Simulation summary

orthorhombic CdMg₂SeS₂ (Cmc2₁, orthorhombic) / AMSET without the carriers' screening of phonons (r2SCAN's bands fitted to HSE06's, with spin-orbit coupling) / share of polar phonons in the pure crystal's scattering of holes at 900 K 91 % / ratio of the best axis's peak power factor with holes at 900 K by AMSET to the worst axis's at that doping 2.6 / peak power factor with holes at 900 K by AMSET along the best axis 4.9 μW/(cm K²) / conductivity with 10¹⁹ holes per cm³ at 900 K by AMSET 1 S/cm / mobility with 10¹⁹ holes per cm³ at 900 K by AMSET 1 cm²/(V s)
orthorhombic TiSc₂O₅ (Cmc2₁, orthorhombic) / AMSET without the carriers' screening of phonons (r2SCAN's bands fitted to HSE06's, with spin-orbit coupling) / share of polar phonons in the pure crystal's scattering of holes at 900 K 98 % / ratio of the best axis's peak power factor with holes at 900 K by AMSET to the worst axis's at that doping 1.8 / peak power factor with holes at 900 K by AMSET along the best axis 4.0 μW/(cm K²) / conductivity with 10¹⁹ holes per cm³ at 900 K by AMSET 1 S/cm / mobility with 10¹⁹ holes per cm³ at 900 K by AMSET 1 cm²/(V s)
tetragonal GaInAg₂S₄ (I-4, tetragonal) / AMSET without the carriers' screening of phonons (r2SCAN's bands fitted to HSE06's, with spin-orbit coupling) / share of polar phonons in the pure crystal's scattering of holes at 900 K 88 % / ratio of the best axis's peak power factor with holes at 900 K by AMSET to the worst axis's at that doping 1.2 / peak power factor with holes at 900 K by AMSET along the best axis 10.3 μW/(cm K²) / conductivity with 10¹⁹ holes per cm³ at 900 K by AMSET 4 S/cm / mobility with 10¹⁹ holes per cm³ at 900 K by AMSET 3 cm²/(V s)
orthorhombic MgGeN2 (Pna21) / AMSET without the carriers' screening of phonons (r2SCAN's bands fitted to HSE06's, with spin-orbit coupling) / share of polar phonons in the pure crystal's scattering of holes at 900 K 89 % / ratio of the best axis's peak power factor with holes at 900 K by AMSET to the worst axis's at that doping 1.6 / peak power factor with holes at 900 K by AMSET along the best axis 5.2 μW/(cm K²) / conductivity with 10¹⁹ holes per cm³ at 900 K by AMSET 3 S/cm / mobility with 10¹⁹ holes per cm³ at 900 K by AMSET 2 cm²/(V s)
Ba3Sn2P4 (P21/c) / AMSET without the carriers' screening of phonons (r2SCAN's bands fitted to HSE06's, with spin-orbit coupling) / share of polar phonons in the pure crystal's scattering of holes at 900 K 96 % / ratio of the best axis's peak power factor with holes at 900 K by AMSET to the worst axis's at that doping 3.0 / peak power factor with holes at 900 K by AMSET along the best axis 5.2 μW/(cm K²) / conductivity with 10¹⁹ holes per cm³ at 900 K by AMSET 2 S/cm / mobility with 10¹⁹ holes per cm³ at 900 K by AMSET 1 cm²/(V s)
chalcopyrite SnBeAs₂ (I-42d, tetragonal), temperature: 900, bands: hse06, carriers: holes, doping: 19 / AMSET without the carriers' screening of phonons (r2SCAN's bands fitted to HSE06's, without spin-orbit coupling) / share of polar phonons in the pure crystal's scattering of holes at 900 K 85 % / rate at which polar phonons scatter holes in the pure crystal at 900 K 46.4 per ps / conductivity with 10¹⁹ holes per cm³ at 900 K by AMSET 105 S/cm / Seebeck coefficient with 10¹⁹ holes per cm³ at 900 K by AMSET 452 μV/K
cotunnite-type SrH2 (Pnma) / AMSET without the carriers' screening of phonons (r2SCAN's bands fitted to HSE06's, with spin-orbit coupling) / share of polar phonons in the pure crystal's scattering of holes at 900 K 89 % / ratio of the best axis's peak power factor with holes at 900 K by AMSET to the worst axis's at that doping 1.9 / peak power factor with holes at 900 K by AMSET along the best axis 5.6 μW/(cm K²) / conductivity with 10¹⁹ holes per cm³ at 900 K by AMSET 2 S/cm / mobility with 10¹⁹ holes per cm³ at 900 K by AMSET 2 cm²/(V s)
chalcopyrite-type zinc tin phosphide / AMSET without the carriers' screening of phonons (r2SCAN's bands fitted to HSE06's, with spin-orbit coupling) / share of polar phonons in the pure crystal's scattering of holes at 900 K 84 % / ratio of the best axis's peak power factor with holes at 900 K by AMSET to the worst axis's at that doping 1.1 / peak power factor with holes at 900 K by AMSET along the best axis 68.3 μW/(cm K²) / conductivity with 10¹⁹ holes per cm³ at 900 K by AMSET 63 S/cm / mobility with 10¹⁹ holes per cm³ at 900 K by AMSET 40 cm²/(V s)
orthorhombic boron (Pnnm, orthorhombic) / AMSET without the carriers' screening of phonons (r2SCAN's bands fitted to HSE06's, with spin-orbit coupling) / share of polar phonons in the pure crystal's scattering of holes at 900 K 83 % / ratio of the best axis's peak power factor with holes at 900 K by AMSET to the worst axis's at that doping 4.8 / peak power factor with holes at 900 K by AMSET along the best axis 137.0 μW/(cm K²) / conductivity with 10¹⁹ holes per cm³ at 900 K by AMSET 37 S/cm / mobility with 10¹⁹ holes per cm³ at 900 K by AMSET 23 cm²/(V s)
rhombohedral In₃ScS₆ (R3, rhombohedral) / AMSET without the carriers' screening of phonons (r2SCAN's bands fitted to HSE06's, with spin-orbit coupling) / share of polar phonons in the pure crystal's scattering of holes at 900 K 98 % / ratio of the best axis's peak power factor with holes at 900 K by AMSET to the worst axis's at that doping 1.2 / peak power factor with holes at 900 K by AMSET along the best axis 9.2 μW/(cm K²) / conductivity with 10¹⁹ holes per cm³ at 900 K by AMSET 3 S/cm / mobility with 10¹⁹ holes per cm³ at 900 K by AMSET 2 cm²/(V s)
tetragonal In₂TeS₂ (I4₁md, tetragonal) / AMSET without the carriers' screening of phonons (r2SCAN's bands fitted to HSE06's, with spin-orbit coupling) / share of polar phonons in the pure crystal's scattering of holes at 900 K 94 % / ratio of the best axis's peak power factor with holes at 900 K by AMSET to the worst axis's at that doping 1.5 / peak power factor with holes at 900 K by AMSET along the best axis 1.4 μW/(cm K²) / conductivity with 10¹⁹ holes per cm³ at 900 K by AMSET 0.00 S/cm / mobility with 10¹⁹ holes per cm³ at 900 K by AMSET 0.0 cm²/(V s)
monoclinic MgNa₂GeO₄ (Pc, monoclinic) / AMSET without the carriers' screening of phonons (r2SCAN's bands fitted to HSE06's, with spin-orbit coupling) / share of polar phonons in the pure crystal's scattering of holes at 900 K 79 % / ratio of the best axis's peak power factor with holes at 900 K by AMSET to the worst axis's at that doping 1.4 / peak power factor with holes at 900 K by AMSET along the best axis 0.6 μW/(cm K²) / conductivity with 10¹⁹ holes per cm³ at 900 K by AMSET 0.00 S/cm / mobility with 10¹⁹ holes per cm³ at 900 K by AMSET 0.0 cm²/(V s)